[r²SCAN] Hf₂SnB [R3̄m, No. 166]: free-carrier plasma frequency = 4.26 eV, RMS Fermi velocity = 7.45 ×10⁵ m/s, electrical resistivity times electron MFP = 20.6 ×10⁻¹⁶ Ω m², ω_p,min = 2.28 eV, maximum plasma frequency = 4.97 eV, product of bulk resistivity and mean free path (ρ_0λ) along the optimal axis = 15.5 ×10⁻¹⁶ Ω m²
[r²SCAN] LaRe₄GeSi [Amm2, No. 38]: free-carrier plasma frequency = 3.02 eV, RMS Fermi velocity = 3.60 ×10⁵ m/s, electrical resistivity times electron MFP = 21.0 ×10⁻¹⁶ Ω m², ω_p,min = 1.74 eV, maximum plasma frequency = 3.80 eV, product of bulk resistivity and mean free path (ρ_0λ) along the optimal axis = 13.6 ×10⁻¹⁶ Ω m²
[r²SCAN] Ra₂LaPtO₆ [Fm3̄m, No. 225]: free-carrier plasma frequency = 1.37 eV, RMS Fermi velocity = 1.42 ×10⁵ m/s, electrical resistivity times electron MFP = 39.9 ×10⁻¹⁶ Ω m², spin polarization of the current = -100 %
[r²SCAN] PtGa [P6₃/mmc, No. 194]: free-carrier plasma frequency = 7.04 eV, RMS Fermi velocity = 11.8 ×10⁵ m/s, electrical resistivity times electron MFP = 12.1 ×10⁻¹⁶ Ω m², ω_p,min = 4.74 eV, maximum plasma frequency = 7.94 eV, product of bulk resistivity and mean free path (ρ_0λ) along the optimal axis = 9.54 ×10⁻¹⁶ Ω m²
[r²SCAN] Ra₂Ag₅AmS₆ [C2/m, No. 12]: free-carrier plasma frequency = 0.44 eV, RMS Fermi velocity = 1.12 ×10⁵ m/s, electrical resistivity times electron MFP = 338 ×10⁻¹⁶ Ω m², ω_p,min = 0.30 eV, maximum plasma frequency = 0.63 eV, product of bulk resistivity and mean free path (ρ_0λ) along the optimal axis = 191 ×10⁻¹⁶ Ω m²
[r²SCAN] RhPd [P3m1, No. 156]: free-carrier plasma frequency = 5.92 eV, RMS Fermi velocity = 3.64 ×10⁵ m/s, electrical resistivity times electron MFP = 6.08 ×10⁻¹⁶ Ω m², ω_p,min = 4.74 eV, maximum plasma frequency = 6.43 eV, product of bulk resistivity and mean free path (ρ_0λ) along the optimal axis = 5.20 ×10⁻¹⁶ Ω m²
[r²SCAN] PuGa₄ [Imma, No. 74]: free-carrier plasma frequency = 2.27 eV, RMS Fermi velocity = 2.85 ×10⁵ m/s, electrical resistivity times electron MFP = 30.7 ×10⁻¹⁶ Ω m², ω_p,min = 1.91 eV, maximum plasma frequency = 2.62 eV, product of bulk resistivity and mean free path (ρ_0λ) along the optimal axis = 23.7 ×10⁻¹⁶ Ω m²
[r²SCAN] Mn2CuAl3 [Cmmm]: free-carrier plasma frequency = 2.84 eV, RMS Fermi velocity = 3.72 ×10⁵ m/s, electrical resistivity times electron MFP = 23.5 ×10⁻¹⁶ Ω m², ω_p,min = 2.14 eV, maximum plasma frequency = 3.65 eV, product of bulk resistivity and mean free path (ρ_0λ) along the optimal axis = 14.2 ×10⁻¹⁶ Ω m²
[r²SCAN] Y₂NiRh [P2₁/m, No. 11]: free-carrier plasma frequency = 3.80 eV, RMS Fermi velocity = 4.43 ×10⁵ m/s, electrical resistivity times electron MFP = 16.2 ×10⁻¹⁶ Ω m², ω_p,min = 3.16 eV, maximum plasma frequency = 4.11 eV, product of bulk resistivity and mean free path (ρ_0λ) along the optimal axis = 14.1 ×10⁻¹⁶ Ω m²
[r²SCAN] HfRh₂Cu [Fm3̄m, No. 225]: free-carrier plasma frequency = 4.54 eV, RMS Fermi velocity = 4.15 ×10⁵ m/s, electrical resistivity times electron MFP = 10.5 ×10⁻¹⁶ Ω m²
[r²SCAN] Ba₄Mg₃Ga [P4/mmm, No. 123]: free-carrier plasma frequency = 3.21 eV, RMS Fermi velocity = 4.49 ×10⁵ m/s, electrical resistivity times electron MFP = 22.4 ×10⁻¹⁶ Ω m², ω_p,min = 2.65 eV, maximum plasma frequency = 3.46 eV, product of bulk resistivity and mean free path (ρ_0λ) along the optimal axis = 19.3 ×10⁻¹⁶ Ω m²
[r²SCAN+rVV10] LaTiSb₂ [P4/nmm, No. 129]: free-carrier plasma frequency = 3.25 eV, RMS Fermi velocity = 6.72 ×10⁵ m/s, electrical resistivity times electron MFP = 35.7 ×10⁻¹⁶ Ω m², ω_p,min = 0.99 eV, maximum plasma frequency = 3.92 eV, product of bulk resistivity and mean free path (ρ_0λ) along the optimal axis = 24.8 ×10⁻¹⁶ Ω m²
[r²SCAN] La₃YIr₈ [R3m, No. 160]: free-carrier plasma frequency = 2.38 eV, RMS Fermi velocity = 3.52 ×10⁵ m/s, electrical resistivity times electron MFP = 31.7 ×10⁻¹⁶ Ω m², ω_p,min = 2.35 eV, maximum plasma frequency = 2.40 eV, product of bulk resistivity and mean free path (ρ_0λ) along the optimal axis = 31.4 ×10⁻¹⁶ Ω m²
[r²SCAN] Ca₃PdAl₃Ge₂ [P6̄2m, No. 189]: free-carrier plasma frequency = 3.36 eV, RMS Fermi velocity = 5.11 ×10⁵ m/s, electrical resistivity times electron MFP = 25.4 ×10⁻¹⁶ Ω m², ω_p,min = 2.87 eV, maximum plasma frequency = 3.57 eV, product of bulk resistivity and mean free path (ρ_0λ) along the optimal axis = 23.7 ×10⁻¹⁶ Ω m²
[r²SCAN] La2CuSi [Amm2]: free-carrier plasma frequency = 2.28 eV, RMS Fermi velocity = 2.80 ×10⁵ m/s, electrical resistivity times electron MFP = 29.5 ×10⁻¹⁶ Ω m², ω_p,min = 2.13 eV, maximum plasma frequency = 2.46 eV, product of bulk resistivity and mean free path (ρ_0λ) along the optimal axis = 25.0 ×10⁻¹⁶ Ω m²
[r²SCAN] SrLa2Mg9 [R-3m]: free-carrier plasma frequency = 3.04 eV, RMS Fermi velocity = 3.52 ×10⁵ m/s, electrical resistivity times electron MFP = 20.2 ×10⁻¹⁶ Ω m², ω_p,min = 2.98 eV, maximum plasma frequency = 3.07 eV, product of bulk resistivity and mean free path (ρ_0λ) along the optimal axis = 19.8 ×10⁻¹⁶ Ω m²
[r²SCAN] Ca₇Mg [Fm3̄m, No. 225]: free-carrier plasma frequency = 4.04 eV, RMS Fermi velocity = 4.53 ×10⁵ m/s, electrical resistivity times electron MFP = 14.5 ×10⁻¹⁶ Ω m²
[r²SCAN] La2RhIrAs2O2 [P-4m2]: free-carrier plasma frequency = 3.15 eV, RMS Fermi velocity = 4.31 ×10⁵ m/s, electrical resistivity times electron MFP = 23.1 ×10⁻¹⁶ Ω m², ω_p,min = 0.50 eV, maximum plasma frequency = 3.84 eV, product of bulk resistivity and mean free path (ρ_0λ) along the optimal axis = 15.6 ×10⁻¹⁶ Ω m²
[r²SCAN] Mg₄Ir₂InGe [P6̄m2, No. 187]: free-carrier plasma frequency = 4.67 eV, RMS Fermi velocity = 5.02 ×10⁵ m/s, electrical resistivity times electron MFP = 13.2 ×10⁻¹⁶ Ω m², ω_p,min = 3.03 eV, maximum plasma frequency = 5.30 eV, product of bulk resistivity and mean free path (ρ_0λ) along the optimal axis = 11.3 ×10⁻¹⁶ Ω m²
[r²SCAN] BaPdAl [P2₁3, No. 198]: free-carrier plasma frequency = 3.01 eV, RMS Fermi velocity = 3.91 ×10⁵ m/s, electrical resistivity times electron MFP = 23.2 ×10⁻¹⁶ Ω m²
[r²SCAN] Fe₇Ir [I4/mmm, No. 139]: free-carrier plasma frequency = 4.35 eV, RMS Fermi velocity = 3.85 ×10⁵ m/s, electrical resistivity times electron MFP = 12.4 ×10⁻¹⁶ Ω m², ω_p,min = 4.24 eV, maximum plasma frequency = 4.57 eV, product of bulk resistivity and mean free path (ρ_0λ) along the optimal axis = 12.3 ×10⁻¹⁶ Ω m²
[r²SCAN] CoNi12Ge3 [P4/mmm]: free-carrier plasma frequency = 2.24 eV, RMS Fermi velocity = 1.82 ×10⁵ m/s, electrical resistivity times electron MFP = 22.6 ×10⁻¹⁶ Ω m², ω_p,min = 1.64 eV, maximum plasma frequency = 2.49 eV, product of bulk resistivity and mean free path (ρ_0λ) along the optimal axis = 19.0 ×10⁻¹⁶ Ω m²
[r²SCAN] LiEu4B3N6 [Im-3m]: free-carrier plasma frequency = 0.82 eV, RMS Fermi velocity = 2.02 ×10⁵ m/s, electrical resistivity times electron MFP = 198 ×10⁻¹⁶ Ω m², spin polarization of the current = 100 %
[r²SCAN+rVV10] Ba₂SrSbN [P4/mmm, No. 123]: free-carrier plasma frequency = 0.37 eV, RMS Fermi velocity = 2.07 ×10⁵ m/s, electrical resistivity times electron MFP = 813 ×10⁻¹⁶ Ω m², ω_p,min = 0.37 eV, maximum plasma frequency = 0.38 eV, product of bulk resistivity and mean free path (ρ_0λ) along the optimal axis = 777 ×10⁻¹⁶ Ω m²
[r²SCAN] CaAu₂Sb [Pmmm, No. 47]: free-carrier plasma frequency = 4.98 eV, RMS Fermi velocity = 10.1 ×10⁵ m/s, electrical resistivity times electron MFP = 21.0 ×10⁻¹⁶ Ω m², ω_p,min = 3.01 eV, maximum plasma frequency = 6.03 eV, product of bulk resistivity and mean free path (ρ_0λ) along the optimal axis = 15.4 ×10⁻¹⁶ Ω m²
[r²SCAN] MgPd₇As₂ [I4/mmm, No. 139]: free-carrier plasma frequency = 4.17 eV, RMS Fermi velocity = 6.23 ×10⁵ m/s, electrical resistivity times electron MFP = 20.0 ×10⁻¹⁶ Ω m², ω_p,min = 4.04 eV, maximum plasma frequency = 4.41 eV, product of bulk resistivity and mean free path (ρ_0λ) along the optimal axis = 18.1 ×10⁻¹⁶ Ω m²
[r²SCAN+rVV10] Zn₂AuTe₃ [Cc, No. 9]: free-carrier plasma frequency = 2.73 eV, RMS Fermi velocity = 4.62 ×10⁵ m/s, electrical resistivity times electron MFP = 32.8 ×10⁻¹⁶ Ω m², ω_p,min = 2.50 eV, maximum plasma frequency = 3.06 eV, product of bulk resistivity and mean free path (ρ_0λ) along the optimal axis = 25.4 ×10⁻¹⁶ Ω m²
[r²SCAN] La₃MnC₃ [Cmcm, No. 63]: free-carrier plasma frequency = 2.04 eV, RMS Fermi velocity = 2.56 ×10⁵ m/s, electrical resistivity times electron MFP = 33.9 ×10⁻¹⁶ Ω m², ω_p,min = 1.97 eV, maximum plasma frequency = 2.11 eV, product of bulk resistivity and mean free path (ρ_0λ) along the optimal axis = 31.5 ×10⁻¹⁶ Ω m²
[r²SCAN] Hf6CrAs2 [P-62m]: free-carrier plasma frequency = 2.10 eV, RMS Fermi velocity = 2.47 ×10⁵ m/s, electrical resistivity times electron MFP = 29.0 ×10⁻¹⁶ Ω m², ω_p,min = 1.35 eV, maximum plasma frequency = 3.09 eV, product of bulk resistivity and mean free path (ρ_0λ) along the optimal axis = 13.6 ×10⁻¹⁶ Ω m²
[r²SCAN] Y₂Pd₃Ga₉ [C2/c, No. 15]: free-carrier plasma frequency = 2.73 eV, RMS Fermi velocity = 3.46 ×10⁵ m/s, electrical resistivity times electron MFP = 24.9 ×10⁻¹⁶ Ω m², ω_p,min = 2.66 eV, maximum plasma frequency = 2.82 eV, product of bulk resistivity and mean free path (ρ_0λ) along the optimal axis = 24.2 ×10⁻¹⁶ Ω m²
[r²SCAN] Cu₇O₄(TeO₄)₂(SO₄)₂ [P1̄, No. 2]: free-carrier plasma frequency = 0.68 eV, RMS Fermi velocity = 1.02 ×10⁵ m/s, electrical resistivity times electron MFP = 117 ×10⁻¹⁶ Ω m², ω_p,min = 0.36 eV, maximum plasma frequency = 1.03 eV, product of bulk resistivity and mean free path (ρ_0λ) along the optimal axis = 55.7 ×10⁻¹⁶ Ω m²
[r²SCAN] PrRhC₂ [Amm2, No. 38]: free-carrier plasma frequency = 2.35 eV, RMS Fermi velocity = 4.13 ×10⁵ m/s, electrical resistivity times electron MFP = 38.3 ×10⁻¹⁶ Ω m², ω_p,min = 2.14 eV, maximum plasma frequency = 2.56 eV, product of bulk resistivity and mean free path (ρ_0λ) along the optimal axis = 31.1 ×10⁻¹⁶ Ω m²